DFT results

crystal  symmetry  case  functional  remark  result  experiment
Mn3TiV6Zr2  Immm  +1% uniaxial strain along [001]  MACE-MPA-0 (machine-learned potential)  -  strain energy 0.888 meV per atom; uniaxial stress (tension positive) 1.974 GPa  -
Cl6K2NaY  R-3  +3% biaxial strain in the (0001) plane, other dimensions held  SevenNet-0 (machine-learned potential)  -  strain energy 6.477 meV per atom; average of the two in-plane principal stresses (tension taken as positive) 1.048 GPa  -
Al3N4Sc  Amm2  Amm2 order  M06-HF  -  threshold energy for strong absorption (10 per micrometer) 10.45 eV; spectral reflectance at 589 nm 8.464 %; refractive index at 589 nm 1.821; extinction coefficient at 589 nm 0.000; refractive index at 193 nm 1.960; extinction coefficient at 193 nm 0.000  -
Pd2Au3AgIn3  P-62m  -  r²SCAN  -  enthalpy of formation -0.2 eV/atom  -
chalcopyrite ZnSiP2  I-42d  -1.6% biaxial strain in the (001) plane  mBJ  -  hole eff. mass (directional harmonic avg.) 0.362 m0  unstrained ZnSiP2 (I-42d): hole mass 0.4 m_e (300 K, Hall effect)
BiIn3Pd2  Fmm2  -  r²SCAN  -  softest optical mode frequency at q = 0 (negative if unstable) 63.95 cm⁻¹  -
AlAsInP  Pmm2  +3% uniaxial strain along [001], other dimensions held  PBEsol  -  calculated VBM–CBM gap 0.8 eV  -
Zr6O2N  P-31m  -  r²SCAN  -  elastic modulus C33 319.1 GPa; elastic modulus C44 92.64 GPa; VRH Poisson's ratio 0.252; isotropic aggregate V_P 6.746 km s⁻¹; polycrystalline transverse sound velocity 3.886 km s⁻¹; elastic Debye temperature θ_D 507.7 K  -
MgCd3Zn2S6  P3m1  on the lattice of MgCd3Zn2Se6  PET-OMAD-S+D3(BJ) (machine-learned potential)  -  polycrystalline shear modulus in the Voigt-Reuss-Hill approximation 21.49 GPa; E_VRH 53.85 GPa; elastic modulus C11 64.58 GPa; elastic modulus C12 23.75 GPa; elastic modulus C13 17.89 GPa; elastic modulus C33 79.64 GPa  -
O2Ta  Fmm2  -  r2SCAN+D3(BJ)  -  D(E) averaged from about 0.2 eV below to about 0.2 eV above E_F 0.543 states/eV per atom; Fermi velocity averaged over the Fermi surface 2.423 10⁵ m/s  -
MgAg2TiSe4  I-4  -  BEEF-vdW  doubtful  electron effective mass 1.08 m0  -
Pb2SnTe4Zn  R-3m  -  SevenNet-0 (machine-learned potential)  -  atomic volume 32 Å³/atom  -